Relaxed structures from a DFT study of these cases:
- AlCl3 adsorbed on a full inhibitor layer of aniline (bound by aniline → C6H6N* + ½ H2; 2.6 per nm²) on bare Mo(110)
- the reaction [C6H5N]H* + AlCl3 → [C6H5N]AlCl2* + HCl at a full inhibitor layer of aniline (bound by aniline → C6H6N* + ½ H2; 2.6 per nm²) on bare Mo(110)
- the reaction AlCl3 → AlCl2* + Cl* at a full inhibitor layer of aniline (bound by aniline → C6H6N* + ½ H2; 2.6 per nm²) on bare Mo(110)
- AlCl3 adsorbed on a full inhibitor layer of aniline (bound by aniline → C6H6N* + ½ H2; 2.6 per nm²), less one molecule per cell, on bare Mo(110)
- the reaction AlCl3 → AlCl* + Cl* + Cl* at a full inhibitor layer of aniline (bound by aniline → C6H6N* + ½ H2; 2.6 per nm²), less one molecule per cell, on bare Mo(110)

They can include metastable forms and reference structures, such as a clean host or a free molecule. Learned potentials proposed many of the starting structures, and made any amorphous part.

A slab (AlC18Cl3H18Mo88N3), relaxed in r2SCAN+rVV10 with the first 44 atoms held:
131
Lattice="12.9631 0 0 -6.1003 11.8623 0 0 0 25" pbc="T T F"
Mo 6.482 0 6
Mo 9.15 0.539 6
Mo 11.819 1.078 6
Mo 1.525 1.618 6
Mo 4.194 2.157 6
Mo 6.863 2.696 6
Mo 9.532 3.235 6
Mo -0.762 3.774 6
Mo 1.906 4.314 6
Mo 4.575 4.853 6
Mo 7.244 5.392 6
Mo -3.05 5.931 6
Mo -0.381 6.47 6
Mo 2.288 7.01 6
Mo 4.957 7.549 6
Mo 7.625 8.088 6
Mo -2.669 8.627 6
Mo 0 9.166 6
Mo 2.669 9.706 6
Mo 5.338 10.245 6
Mo -4.957 10.784 6
Mo -2.288 11.323 6
Mo 0 0 8.223
Mo 2.669 0.539 8.223
Mo 5.338 1.078 8.223
Mo 8.007 1.618 8.223
Mo 10.676 2.157 8.223
Mo 0.381 2.696 8.223
Mo 3.05 3.235 8.223
Mo 5.719 3.774 8.223
Mo 8.388 4.314 8.223
Mo -1.906 4.853 8.223
Mo 0.763 5.392 8.223
Mo 3.431 5.931 8.223
Mo 6.1 6.47 8.223
Mo 8.769 7.01 8.223
Mo -1.525 7.549 8.223
Mo 1.144 8.088 8.223
Mo 3.813 8.627 8.223
Mo 6.482 9.166 8.223
Mo -3.813 9.706 8.223
Mo -1.144 10.245 8.223
Mo 1.525 10.784 8.223
Mo 4.194 11.323 8.223
Mo 11.817 1.055 10.439
Mo 1.537 1.574 10.399
Mo 6.874 2.694 10.434
Mo 9.538 3.228 10.447
Mo -0.786 3.801 10.449
Mo 4.581 4.859 10.431
Mo 4.949 7.544 10.393
Mo 0.005 9.167 10.435
Mo -4.957 10.754 10.446
Mo -2.28 11.342 10.434
Mo 6.479 0.042 10.456
Mo 9.17 0.54 10.515
Mo 4.192 2.171 10.459
Mo 1.917 4.315 10.472
Mo 7.229 5.396 10.45
Mo -3.062 5.96 10.456
Mo -0.362 6.476 10.512
Mo 2.288 7.002 10.451
Mo 7.616 8.079 10.475
Mo -2.666 8.618 10.476
Mo 2.634 9.732 10.467
Mo 5.327 10.245 10.467
Mo 0.497 2.664 12.494
Mo 2.689 0.528 12.559
Mo 3.015 3.273 12.582
Mo 5.638 3.764 12.623
Mo 8.443 4.315 12.583
Mo -1.843 4.821 12.61
Mo 3.43 5.945 12.641
Mo 6.123 6.443 12.606
Mo 3.931 8.59 12.567
Mo 6.518 9.139 12.635
Mo -3.83 9.726 12.612
Mo -1.123 10.294 12.554
Mo 1.532 10.772 12.628
Mo 5.348 1.069 12.692
Mo 8.01 1.703 12.732
Mo 10.773 2.125 12.715
Mo 8.754 6.935 12.651
Mo -1.556 7.59 12.68
Mo 1.185 8.09 12.718
Mo 4.135 11.351 12.748
Mo 6.838 11.839 12.657
Mo 0.717 5.458 12.767
N 7.396 5.779 14.286
N -0.63 4.573 14.372
N 2.709 10.584 14.395
C -0.515 3.153 14.541
C 7.091 4.378 14.502
C 0.976 1.149 14.622
C 0.838 2.609 14.637
C 2.723 9.16 14.585
C 8.173 3.418 14.715
C 4.031 8.553 14.741
Cl 7.986 8.914 14.749
C 11.487 0.877 14.814
C 6.524 1.57 14.801
C 11.295 2.317 14.847
C 5.453 2.552 14.801
C 5.744 3.96 14.803
C 4.102 7.102 14.769
Al -2.07 9.655 14.84
C -0.148 0.299 14.863
H 1.955 0.76 14.935
C 7.889 2.02 14.939
C 2.928 6.297 14.883
C 1.625 6.955 14.861
C 1.536 8.394 14.89
H 1.599 3.211 15.136
H 9.102 3.821 15.102
H 7.701 6.262 15.132
H 5.043 6.691 15.124
H 6.289 0.588 15.203
H 4.497 2.247 15.216
H -0.872 5.084 15.221
H 4.809 9.135 15.225
H 2.468 11.11 15.234
H 10.7 0.273 15.261
H 5.049 4.652 15.255
H 0.807 6.424 15.334
Cl -1.87 7.442 15.334
H 0.684 8.881 15.345
H 2.999 5.346 15.401
H 6.867 11.21 15.358
H 8.579 1.445 15.547
H 10.497 2.729 15.454
Cl -2.173 10.637 16.735

A slab (AlC18Cl3H18Mo88N3), relaxed in r2SCAN+rVV10 with the first 44 atoms held:
131
Lattice="12.9631 0 0 -6.1003 11.8623 0 0 0 25" pbc="T T F"
Mo 6.482 0 6
Mo 9.15 0.539 6
Mo 11.819 1.078 6
Mo 1.525 1.618 6
Mo 4.194 2.157 6
Mo 6.863 2.696 6
Mo 9.532 3.235 6
Mo -0.762 3.774 6
Mo 1.906 4.314 6
Mo 4.575 4.853 6
Mo 7.244 5.392 6
Mo -3.05 5.931 6
Mo -0.381 6.47 6
Mo 2.288 7.01 6
Mo 4.957 7.549 6
Mo 7.625 8.088 6
Mo -2.669 8.627 6
Mo 0 9.166 6
Mo 2.669 9.706 6
Mo 5.338 10.245 6
Mo -4.957 10.784 6
Mo -2.288 11.323 6
Mo 0 0 8.223
Mo 2.669 0.539 8.223
Mo 5.338 1.078 8.223
Mo 8.007 1.618 8.223
Mo 10.676 2.157 8.223
Mo 0.381 2.696 8.223
Mo 3.05 3.235 8.223
Mo 5.719 3.774 8.223
Mo 8.388 4.314 8.223
Mo -1.906 4.853 8.223
Mo 0.763 5.392 8.223
Mo 3.431 5.931 8.223
Mo 6.1 6.47 8.223
Mo 8.769 7.01 8.223
Mo -1.525 7.549 8.223
Mo 1.144 8.088 8.223
Mo 3.813 8.627 8.223
Mo 6.482 9.166 8.223
Mo -3.813 9.706 8.223
Mo -1.144 10.245 8.223
Mo 1.525 10.784 8.223
Mo 4.194 11.323 8.223
Mo 11.813 1.06 10.437
Mo 1.544 1.569 10.403
Mo 6.875 2.7 10.433
Mo -0.785 3.797 10.443
Mo 4.579 4.863 10.435
Mo 9.881 5.95 10.438
Mo 4.947 7.538 10.386
Mo -4.953 10.77 10.439
Mo 6.466 0.025 10.48
Mo 9.167 0.542 10.511
Mo 4.2 2.166 10.462
Mo 9.541 3.231 10.45
Mo 1.927 4.308 10.47
Mo 7.225 5.399 10.452
Mo -0.339 6.454 10.454
Mo 2.284 7.006 10.45
Mo 7.618 8.087 10.467
Mo -2.665 8.632 10.462
Mo -0.007 9.181 10.45
Mo 2.632 9.729 10.474
Mo 5.336 10.243 10.476
Mo -2.274 11.318 10.488
Mo 0.486 2.671 12.491
Mo -1.57 7.556 12.543
Mo 2.668 0.565 12.556
Mo 3.008 3.285 12.584
Mo 5.646 3.778 12.629
Mo 8.439 4.322 12.593
Mo -1.832 4.849 12.63
Mo 3.431 5.953 12.644
Mo 6.15 6.48 12.613
Mo 3.92 8.592 12.561
Mo 6.493 9.165 12.591
Mo -3.878 9.686 12.623
Mo 1.541 10.764 12.622
Mo 6.837 11.841 12.65
Mo 5.34 1.101 12.671
Mo 8.018 1.703 12.718
Mo 10.769 2.13 12.716
Mo 8.8 6.936 12.657
Mo 1.158 8.084 12.733
Mo -1.129 10.27 12.718
Mo 0.717 5.471 12.758
Mo 4.138 11.362 12.752
N 7.423 5.808 14.292
N -0.608 4.595 14.381
N 2.73 10.595 14.394
C -0.502 3.173 14.547
C 7.116 4.407 14.513
C 0.964 1.145 14.593
C 0.845 2.611 14.627
C 2.753 9.175 14.595
C 8.204 3.463 14.735
C 4.057 8.561 14.735
C 11.477 0.904 14.822
C 6.576 1.596 14.803
C 5.494 2.564 14.797
C 5.766 3.978 14.802
C 4.116 7.106 14.76
C 12.797 0.304 14.856
H 1.945 0.743 14.896
C 7.935 2.059 14.931
C 11.303 2.344 14.853
C 2.937 6.312 14.891
C 1.64 6.977 14.89
C 1.563 8.414 14.897
Al -2.241 8.481 14.859
H 1.619 3.196 15.126
H 9.123 3.877 15.135
H 7.755 6.278 15.137
H 5.056 6.688 15.108
H 6.362 0.616 15.215
H 4.54 2.249 15.209
H -0.87 5.117 15.22
H 4.849 9.135 15.209
Cl -4.399 9.21 15.188
H 2.471 11.124 15.226
H 10.686 0.311 15.278
H 5.069 4.659 15.268
Cl -1.274 10.499 15.35
H 3.008 5.356 15.399
H 0.821 6.458 15.374
H 0.717 8.914 15.352
H 6.843 11.225 15.37
H 8.633 1.476 15.521
H 10.507 2.766 15.454
Cl -1.809 7.248 16.589

A slab (AlC18Cl3H18Mo88N3), relaxed in r2SCAN+rVV10 with the first 44 atoms held:
131
Lattice="12.9631 0 0 -6.1003 11.8623 0 0 0 25" pbc="T T F"
Mo 6.482 0 6
Mo 9.15 0.539 6
Mo 11.819 1.078 6
Mo 1.525 1.618 6
Mo 4.194 2.157 6
Mo 6.863 2.696 6
Mo 9.532 3.235 6
Mo -0.762 3.774 6
Mo 1.906 4.314 6
Mo 4.575 4.853 6
Mo 7.244 5.392 6
Mo -3.05 5.931 6
Mo -0.381 6.47 6
Mo 2.288 7.01 6
Mo 4.957 7.549 6
Mo 7.625 8.088 6
Mo -2.669 8.627 6
Mo 0 9.166 6
Mo 2.669 9.706 6
Mo 5.338 10.245 6
Mo -4.957 10.784 6
Mo -2.288 11.323 6
Mo 0 0 8.223
Mo 2.669 0.539 8.223
Mo 5.338 1.078 8.223
Mo 8.007 1.618 8.223
Mo 10.676 2.157 8.223
Mo 0.381 2.696 8.223
Mo 3.05 3.235 8.223
Mo 5.719 3.774 8.223
Mo 8.388 4.314 8.223
Mo -1.906 4.853 8.223
Mo 0.763 5.392 8.223
Mo 3.431 5.931 8.223
Mo 6.1 6.47 8.223
Mo 8.769 7.01 8.223
Mo -1.525 7.549 8.223
Mo 1.144 8.088 8.223
Mo 3.813 8.627 8.223
Mo 6.482 9.166 8.223
Mo -3.813 9.706 8.223
Mo -1.144 10.245 8.223
Mo 1.525 10.784 8.223
Mo 4.194 11.323 8.223
Mo 6.479 0.033 10.445
Mo 1.53 1.578 10.4
Mo 6.876 2.7 10.429
Mo 9.53 3.226 10.441
Mo 4.595 4.875 10.433
Mo 4.946 7.54 10.387
Mo 0.008 9.167 10.41
Mo -4.936 10.778 10.442
Mo -2.27 11.33 10.448
Mo 9.169 0.54 10.515
Mo 11.819 1.05 10.456
Mo 4.185 2.171 10.45
Mo -0.78 3.795 10.47
Mo 1.912 4.305 10.472
Mo 7.232 5.412 10.48
Mo 9.899 5.948 10.452
Mo -0.362 6.464 10.487
Mo 2.294 6.989 10.454
Mo 7.612 8.079 10.456
Mo -2.666 8.614 10.472
Mo 2.644 9.723 10.467
Mo 5.314 10.261 10.458
Mo 0.499 2.651 12.53
Mo 6.469 9.168 12.541
Mo 2.715 0.542 12.553
Mo 3.024 3.256 12.565
Mo 5.627 3.768 12.615
Mo 8.416 4.299 12.615
Mo -1.853 4.806 12.594
Mo 3.417 5.954 12.612
Mo -1.536 7.601 12.599
Mo 3.902 8.556 12.622
Mo -3.847 9.684 12.633
Mo -1.125 10.287 12.55
Mo 1.515 10.772 12.601
Mo 5.368 1.11 12.671
Mo 8.005 1.687 12.726
Mo 10.75 2.124 12.719
Mo 6.204 6.518 12.725
Mo 1.111 8.112 12.671
Mo 6.825 11.834 12.709
Mo 0.764 5.473 12.828
Mo 8.828 6.943 12.752
Mo 4.121 11.334 12.755
N -0.651 4.595 14.37
N 7.394 5.644 14.371
N 2.624 10.604 14.401
C 7.053 4.259 14.53
C -0.576 3.179 14.557
Al 7.623 8.572 14.641
C 2.532 9.185 14.596
Cl -2.587 10.809 14.566
C 0.754 2.625 14.711
C 8.128 3.305 14.728
C 3.767 7.033 14.726
C 11.392 0.918 14.809
C 0.884 1.186 14.792
C 6.476 1.472 14.797
C 11.216 2.361 14.846
C 5.407 2.454 14.785
C 5.694 3.867 14.8
C 2.511 6.29 14.804
C 1.265 7.059 14.849
C 3.774 8.486 14.792
C 12.718 0.343 14.933
C 7.851 1.907 14.931
Cl -2.541 7.183 14.85
C 1.287 8.503 14.853
H 1.842 0.804 15.13
H 9.046 3.717 15.125
H 10.593 0.321 15.246
H 6.239 0.487 15.19
H 4.443 2.147 15.18
H 1.524 3.253 15.153
H -0.974 5.114 15.188
H 7.796 6.018 15.233
H 4.639 6.562 15.173
H 0.437 9.05 15.241
H 2.375 11.149 15.225
H 5.017 4.556 15.285
H 4.58 9.003 15.297
H 2.536 5.373 15.387
H 0.417 6.611 15.35
H 6.729 11.253 15.433
H 8.536 1.332 15.545
H 10.432 2.778 15.465
Cl 7.494 8.275 16.744
